DFT results

r2SCAN+rVV10 run on cubic SrF₂(110)/cubic PbSe(100) finished: work per unit area to separate the interface into two free surfaces = 0.356 J/m^2, shortest interatomic distance across the interface = 2.76 Å, interfacial dipole = -0.859 eV
r2SCAN+rVV10 run on Fm-3m BaF2(110) on P4/nmm AcOBr(001) finished: work per unit area to separate the interface into two free surfaces = 0.221 J/m^2, shortest interatomic distance across the interface = 3.27 Å, interfacial dipole = -0.535 eV
r2SCAN+rVV10 run on 3C-Ag(110)/cubic PbF₂(110) (remark: this method failed a lab check: work of separation) finished: work per unit area to separate the interface into two free surfaces = 0.694 J/m^2
r2SCAN+rVV10 run on cubic TiN(100)/bcc Cr(100) finished: work per unit area to separate the interface into two free surfaces = 3.91 J/m^2, shortest interatomic distance across the interface = 1.98 Å, work function difference (TiN minus Cr) = -1.03 eV
r2SCAN+rVV10 run on face-centered cubic Pt(111)/cubic Y₂Ti₂O₇(110) (remark: this method failed a lab check: work of separation) finished: work per unit area to separate the interface into two free surfaces = 0.993 J/m^2
r2SCAN+rVV10 run on cubic K₂O(111)/tetragonal Ca₄As₂O(101) finished: work per unit area to separate the interface into two free surfaces = 0.953 J/m^2, shortest interatomic distance across the interface = 2.19 Å, interfacial dipole = -1.78 eV
r2SCAN+rVV10 run on face-centered cubic Pt(110)/hexagonal NaO(10-10) (remark: this method failed a lab check: work of separation) finished: work per unit area to separate the interface into two free surfaces = 1.84 J/m^2
r2SCAN+rVV10 run on F-43m ZnS(110) on C2/c Nb2O5(100) finished: work per unit area to separate the interface into two free surfaces = 0.447 J/m^2, shortest interatomic distance across the interface = 1.99 Å, interfacial dipole = 0.209 eV